Crystal; System; Functional; Remark; Number of broken back bonds in the cell
Si(111) with one H on every top Si atom after H→F exchange of 5.2 per nm²; 1.15 nm² cell; r²SCAN+rVV10; -; 0.0
Ni(111) + 19.2 Cl/nm² (adsorbed on the bare surface); 0.62 nm² cell; r²SCAN+rVV10; "a lower structure may exist; a rebuilt layer, which a real surface needn't reach"; 40
Pt(111) + 7.5 Cl/nm² (adsorbed on the bare surface); 0.80 nm² cell; r²SCAN+rVV10; r2SCAN+rVV10's magnetism here may be an artefact; 0.0
aminated monoclinic HfO2(001), with 3.8 bridging NH2 and 3.8 bridging OH per nm², after replacing 3.8 NH2 per nm² by F; 1.05 nm² cell; r²SCAN+rVV10; the starting surface has a lower form; 0.0
initially clean anatase TiO2(101) after adsorption of 0.9 HCl/nm²; 1.16 nm² cell; r²SCAN+rVV10; -; 0.0
initially bare Al(111), after adsorbing 14.5 N per nm²; 0.83 nm² cell; r²SCAN+rVV10; a rebuilt layer, which a real surface needn't reach; 18
initially bare Mo(100), after adsorbing 15.2 S per nm²; 0.79 nm² cell; r²SCAN+rVV10; "a rebuilt layer, which a real surface needn't reach; r2SCAN+rVV10's magnetism here may be an artefact"; 10
initially bare Cu(110), after adsorbing 1.4 Cl per nm²; 0.72 nm² cell; r²SCAN+rVV10; -; 0.0
initially bare Si0.5Ge0.5(100), with buckled dimers (p(2×2)), after adsorbing 0.8 HCl per nm²; 1.23 nm² cell; r²SCAN+rVV10; one random arrangement of the alloy; 0.0
Ag(111) + 10.4 I/nm² (adsorbed on the bare surface); 0.86 nm² cell; r²SCAN+rVV10; a rebuilt layer, which a real surface needn't reach; 33
initially bare Ge(100), with buckled dimers (p(2×2)), after adsorbing 6.3 F per nm²; 1.28 nm² cell; r²SCAN+rVV10; -; 0.0
initially bare ZrO2(-111) (monoclinic phase), 3.0 O/nm² exchanged, 2 Br in for every O out; 1.33 nm² cell; r²SCAN+rVV10; -; 0.0